Fe2TiSi (space group Fm-3m) by DFT (r2SCAN) => formation energy from the elements -0.53 eV/atom
trigonal Y2ScN3 (space group P-3m1, #164) by DFT (r2SCAN) => formation energy from the elements -1.98 eV/atom
Ca2SiS4 (space group Pnma) by DFT (r2SCAN) => formation energy from the elements -1.77 eV/atom
KBe4P3 (space group R-3m) by DFT (r2SCAN) => formation energy from the elements -0.42 eV/atom
monoclinic Li2YSiN3 (space group C2/m, #12) by DFT (r2SCAN) => formation energy from the elements -1.28 eV/atom
Ag4SbTe (space group R3m) by r2SCAN+rVV10 => formation energy from the elements 0.05 eV/atom
tetragonal CsNi25Sn5Te10 (space group P4/m, #83) by r2SCAN+rVV10 => formation energy from the elements -0.09 eV/atom
rhombohedral Zr2TaC2Sb2 (space group R-3m, #166) by DFT (r2SCAN) => formation energy from the elements -0.69 eV/atom